Crystal; Case; Theory; mid-gap defect formation energy in the most favourable chemical-potential limit [eV]
stannite copper zinc germanium sulfide; Nb_Ge center; the study of a defect (r²SCAN, against HSE06's band edges); 1.45